Simulation summary

When the sodium silver thallium fluoride Na2AgTlF6 in R3, rhombohedral is calculated with HSE06, the computed highest occupied to lowest unoccupied eigenvalue gap is 2.701 eV. When zinc at the tungsten position (site 2 of 2) in monoclinic O3W in P2_1/c, monoclinic (substituted fraction x = 1/8) is calculated with HSE06, the computed highest occupied to lowest unoccupied eigenvalue gap is 0.000 eV, the total magnetization of the cell is 4 μ_B and the largest atomic spin magnetic moment is 0.828 μ_B. We ran HISS on sulfur at the oxygen position (site 3 of 4) in titanium vanadium oxide TiVO4 in P-1, triclinic (substituted fraction x = 1/24) and found that its computed highest occupied to lowest unoccupied eigenvalue gap is 3.431 eV, its total magnetization of the cell is 6 μ_B and its largest atomic spin magnetic moment is 0.809 μ_B. We ran HSE06 on the strontium ruthenium oxide SrRu2O6 in P-31m, trigonal (remark: doubtful: the run may have ended in a false, metastable or unconverged electronic or spin state) and found that its computed highest occupied to lowest unoccupied eigenvalue gap is 0.182 eV. When Na substituting for Ge in GeS2 in I-42d (1 in 10) is calculated with PBEsol, the computed highest occupied to lowest unoccupied eigenvalue gap is 0.328 eV. We ran optB88-vdW on antimony at the tungsten position (site 3 of 3) in MoS2Te6W3 in Pmm2, orthorhombic (substituted fraction x = 1/6) and found that its computed highest occupied to lowest unoccupied eigenvalue gap is 0.000 eV. When niobium at the titanium position in chromium titanium oxide Cr2TiO4 in C2/c, monoclinic (substituted fraction x = 1/4) is calculated with PBE0, the computed highest occupied to lowest unoccupied eigenvalue gap is 2.179 eV, the total magnetization of the cell is 1 μ_B and the largest atomic spin magnetic moment is 3.178 μ_B. When plutonium at the uranium position in potassium uranium oxide K2UO4 in I4/mmm, tetragonal (substituted fraction x = 1/5) is calculated with HSE06, the computed highest occupied to lowest unoccupied eigenvalue gap is 2.851 eV, the total magnetization of the cell is 2 μ_B and the largest atomic spin magnetic moment is 2.393 μ_B. We ran PBEsol on the strontium copper zinc antimonide Sr3Cu2Zn2Sb4 in P-3m1, trigonal and found that its computed highest occupied to lowest unoccupied eigenvalue gap is 0.000 eV. When arsenic at the sulfur position (next to 2 Cd and 2 Zn) in CdS2Se2Zn3 in Amm2, orthorhombic (x_As = 25%) is calculated with DD-r2SCANH, the computed highest occupied to lowest unoccupied eigenvalue gap is 0.000 eV. We ran rVV10 on chlorine at the sulfur position (site 1 of 2) in Pt3S4Se4Sn in P-3m1, trigonal (substituted fraction x = 1/16) and found that its computed highest occupied to lowest unoccupied eigenvalue gap is 0.000 eV. When a neutral zinc vacancy (next to 8 Ti and 6 Zn) in Hf-Ti-Zn compound HfTi2Zn3 in P4/mmm, tetragonal (supercell size: 24 atoms) is calculated with PBEsol, the computed highest occupied to lowest unoccupied eigenvalue gap is 0.000 eV. We ran LDA on Sb substituting for Si in tetragonal SiS2 in I-42d (1 in 8) and found that its computed highest occupied to lowest unoccupied eigenvalue gap is 0.000 eV. We ran r2SCAN+D3(BJ)-ATM on neutral lithium at an interstitial site in pyrite-type N2Pd (supercell size: 48 atoms) and found that its computed highest occupied to lowest unoccupied eigenvalue gap is 0.000 eV. We ran r²SCAN on tantalum at the mercury position in mercury oxide HgO in P3_221, trigonal (x_Ta = 16.7%) and found that its computed highest occupied to lowest unoccupied eigenvalue gap is 0.000 eV. When Ni substituting for Zn in zinc-blende ZnS in F-43m (1 in 16) is calculated with HSE12s, the computed highest occupied to lowest unoccupied eigenvalue gap is 1.617 eV, the total magnetization of the cell is 2 μ_B and the largest atomic spin magnetic moment is 1.623 μ_B. We ran DD-RSH-CAM on tellurium at the chlorine position (site 2 of 3) in Cl6HfHg3S2 in P2_1/c, monoclinic (substituted fraction x = 1/24) and found that its computed highest occupied to lowest unoccupied eigenvalue gap is 2.293 eV, its total magnetization of the cell is 1 μ_B and its largest atomic spin magnetic moment is 0.569 μ_B. We ran r2SCAN+D3(BJ)-ATM+SOC on tellurium at the arsenic position in As2In6P3Sb in P1, triclinic (substituted fraction x = 1/6) and found that its computed highest occupied to lowest unoccupied eigenvalue gap is 0.000 eV. We ran BEEF-vdW on Sc7InN8 in P4/mmm and found that its computed highest occupied to lowest unoccupied eigenvalue gap is 0.165 eV. We ran PBEsol on sulfur at the phosphorus position (site 2 of 3) in Al7AsP3Sb3 in R3m, rhombohedral (substituted fraction x = 1/9) (remark: doubtful: it relaxed to a cell whose proportions differ from the given one's by over 8%) and found that its computed highest occupied to lowest unoccupied eigenvalue gap is 0.000 eV. When a neutral iron vacancy in Ca2FeO6Sb in P2_1/c, monoclinic (supercell size: 40 atoms) is calculated with BLYP (remark: not the ground state), the computed highest occupied to lowest unoccupied eigenvalue gap is 0.018 eV. When antimony at the copper position in copper cadmium tin telluride Cu2CdSnTe4 in I-42m, tetragonal (substituted fraction x = 1/8) is calculated with r²SCAN, the computed highest occupied to lowest unoccupied eigenvalue gap is 0.000 eV. When a neutral Ru vacancy in Nb2RuSi2 in C2/m (30-atom cell) is calculated with HSE06, the computed highest occupied to lowest unoccupied eigenvalue gap is 0.000 eV. When aluminum at the zinc position in calcium zinc antimonide CaZnSb2 in C2/m, monoclinic (substituted fraction x = 1/8) is calculated with HSE06, the computed highest occupied to lowest unoccupied eigenvalue gap is 0.000 eV.